Crystal, System, Theory, Remark, Result
an O vacancy with added NH near the interface of amorphous SiO2 on amorphous InGaZnO4, 1.2 Å into the amorphous InGaZnO4 from interface 2, hybrid DFT (HSE06), one site in one model, "net spin moment, q = 0 0.00 μ_B"
V_O–2H complex near the interface of a-Al₂O₃ on a-InGaZnO₄, 0.6 Å into the amorphous Al2O3 from interface 1, hybrid DFT (HSE06), one site in one model; the passivant doesn't stay bonded at the defect, "net spin moment, q = +4 0.00 μ_B"